TbTiGe [P4/nmm] was studied in GGA-PBE, where its calculated density equals 7.26 g/cm^3, its energy above the lowest-energy combination of other phases equals -17 meV/atom and its total DOS at the Fermi energy equals 0.73 per eV per atom.

CaCu5-type YCo5 was studied in r²SCAN, where its calculated density equals 7.72 g/cm^3, its energy above the lowest-energy combination of other phases equals 24 meV/atom, its E_coh equals 4.70 eV/atom and its total DOS at the Fermi energy equals 1.35 per eV per atom. As measured, YCo5 (P6/mmm) has a density of 7.6 g/cm³ (X-ray density).

Within r2SCAN+U, K2NiCoF6 [P4/mmm] is found to have a calculated density of 3.91 g/cm^3 and an energy above the lowest-energy combination of other phases of 0 meV/atom.

Ru2MoGa [Fm-3m] was studied in GGA-PBE, where its calculated density equals 10.60 g/cm^3, its energy above the lowest-energy combination of other phases equals 58 meV/atom, its E_coh equals 5.73 eV/atom and its total DOS at the Fermi energy equals 1.19 per eV per atom.

sodium tetrahydrogallate [Cmcm] was studied in r²SCAN, where its calculated density equals 1.96 g/cm^3, its energy above the lowest-energy combination of other phases equals 6 meV/atom and its E_coh equals 2.37 eV/atom.

MnScO3 [Pnma] was studied in r2SCAN+U, where its calculated density equals 4.77 g/cm^3 and its energy above the lowest-energy combination of other phases equals 65 meV/atom. In the lab, MnScO3 (P63cm) shows a density of 4350 kg/m³.

ZrIrSi [P-62m] was studied in r²SCAN, where its calculated density equals 10.80 g/cm^3, its energy above the lowest-energy combination of other phases equals 36 meV/atom, its E_coh equals 6.99 eV/atom and its total DOS at the Fermi energy equals 0.46 per eV per atom.

Mg2RuH4 [Cmcm] was studied in r2SCAN+rVV10, where its calculated density equals 3.69 g/cm^3, its energy above the lowest-energy combination of other phases equals -30 meV/atom and its E_coh equals 3.20 eV/atom.

Li2Mn7Bi8 [P-3m1] was studied in r2SCAN+rVV10, where its calculated density equals 8.87 g/cm^3, its E_coh equals 2.90 eV/atom and its total DOS at the Fermi energy equals 0.301 per eV per atom.

Ba2ZrB4O10 [C2] was studied in r²SCAN, where its calculated density equals 5.23 g/cm^3 and its E_coh equals 6.74 eV/atom.

Within r2SCAN+rVV10, CsRbPaF7 [Cmme] is found to have a calculated density of 4.57 g/cm^3, an energy above the lowest-energy combination of other phases of 67 meV/atom and an E_coh of 5.21 eV/atom.

Within r²SCAN, SrAuAs [P63/mmc] is found to have a calculated density of 8.03 g/cm^3, an energy above the lowest-energy combination of other phases of -118 meV/atom, an E_coh of 3.76 eV/atom and a total DOS at the Fermi energy of 0.03 per eV per atom.